Simulation summary

Within r²SCANh, Lu4Ta11ReO36 (space group P1) is found to have a calculated VBM–CBM gap of 1.52 eV. Within DFT-HSE06, RbZnP (space group P63/mmc, no. 194) is found to have a calculated VBM–CBM gap of 1.50 eV.